First-principles data

compound	symmetry	functional	result
Mg3Zn2O5	C2/m	MACE-MPA-0 (machine-learned potential)	shear modulus (Hill average) 88.35 GPa; Young's modulus (Hill average) 223.6 GPa; Poisson's ratio (Hill average) 0.266; longitudinal speed of sound in a polycrystal 7.613 km/s; transverse speed of sound in a polycrystal 4.301 km/s; elastic Debye temperature 664.1 K
Ga3AlPSb3	Amm2	PET-OMat-S (machine-learned potential)	shear modulus (Hill average) 29.49 GPa; Young's modulus (Hill average) 73.71 GPa; Poisson's ratio (Hill average) 0.250; Vickers hardness (empirical estimate) 4.453 GPa; longitudinal speed of sound in a polycrystal 4.327 km/s; transverse speed of sound in a polycrystal 2.499 km/s
Sn2W2S3Se5	Pm	rVV10	shear modulus (Hill average) 21.35 GPa; Young's modulus (Hill average) 53.86 GPa; highest zone-centre vibration of the computed cell 298.2 cm⁻¹; Poisson's ratio (Hill average) 0.262
FrCsAt2	P4/mmm	PET-MAD-S 1.6 (machine-learned potential)	shear modulus (Hill average) 5.61 GPa; Young's modulus (Hill average) 13.34 GPa; elastic constant C11 14.81 GPa; elastic constant C12 3.08 GPa; elastic constant C13 3.53 GPa; elastic constant C33 14.54 GPa
MoRu2Ni	P4/mmm	MACE-MPA-0 (machine-learned potential)	shear modulus (Hill average) 127.9 GPa; Young's modulus (Hill average) 334.3 GPa; elastic constant C11 434.1 GPa; elastic constant C12 209.6 GPa; elastic constant C13 233.3 GPa; elastic constant C33 376.4 GPa
RbSnS2F	P21/m	PET-MAD-S 1.6 (machine-learned potential)	shear modulus (Hill average) 14.99 GPa; Young's modulus (Hill average) 37.57 GPa; Poisson's ratio (Hill average) 0.253; longitudinal speed of sound in a polycrystal 3.395 km/s; transverse speed of sound in a polycrystal 1.952 km/s; elastic Debye temperature 223.0 K
Zn4S2SeTe	R3m	PET-MAD-S 1.6 (machine-learned potential)	shear modulus (Hill average) 30.77 GPa; Young's modulus (Hill average) 79.25 GPa; elastic constant C11 108.9 GPa; elastic constant C12 41.20 GPa; elastic constant C13 35.19 GPa; elastic constant C33 119.5 GPa
InGaAlAs3	P3m1	PET-MAD-S 1.6+D3(BJ) (machine-learned potential)	shear modulus (Hill average) 34.49 GPa; Young's modulus (Hill average) 87.63 GPa; elastic constant C11 114.2 GPa; elastic constant C12 40.90 GPa; elastic constant C13 32.60 GPa; elastic constant C33 131.9 GPa
CaCoS2O8	C2/m	HISS	shear modulus (Hill average) 33.54 GPa; Young's modulus (Hill average) 85.80 GPa; largest spin moment on one atom 2.730 μB; Poisson's ratio (Hill average) 0.279; longitudinal speed of sound in a polycrystal 5.811 km/s; transverse speed of sound in a polycrystal 3.217 km/s
InGa3PSb2As	Pmm2	PBEsol	shear modulus (Hill average) 32.19 GPa; Young's modulus (Hill average) 81.46 GPa; highest zone-centre vibration of the computed cell 310.1 cm⁻¹; energy of mixing from InGa3PAs3 and InGa3PSb3 in the Pmm2 structure 30.14 meV/atom; Poisson's ratio (Hill average) 0.266; Vickers hardness (empirical estimate) 4.860 GPa
Zr4GaZnC2	P-6m2	PET-OMAD-S (machine-learned potential)	shear modulus (Hill average) 61.56 GPa; Young's modulus (Hill average) 156.3 GPa; elastic constant C11 218.3 GPa; elastic constant C12 71.67 GPa; elastic constant C13 67.18 GPa; elastic constant C33 175.2 GPa
ZnAl4As4Se	R3m	PET-OMat-S (machine-learned potential)	shear modulus (Hill average) 37.62 GPa; Young's modulus (Hill average) 94.26 GPa; elastic constant C11 120.4 GPa; elastic constant C12 38.15 GPa; elastic constant C13 31.37 GPa; elastic constant C33 129.5 GPa